DFT results

rock-salt NaBr (Fm-3m); DFT (PBEsol); density 3.281 g/cm³; mean distance to the nearest neighbour 2.964 Å; lattice constant a 5.928 Å; mean distance from the Br site to its 6 nearest neighbours 2.964 Å; vs lab value: density 3.202 g/cm³ (rock salt, 300 K, X-ray density), a = 5.96 Å (rock-salt (B1), 298 K)
CdFeMn4O8 (F-43m); PBE+U; largest spin moment on one atom 4.190 μB